{"formula": "Si2GeO6", "sg": "C222", "xc": "PBE+D3(BJ)", "remark": "doubtful: it includes the strain energy of another functional's geometry", "E_mix (ref. SiO2 and GeO2, both P6422) [meV atom⁻¹]": 4.032}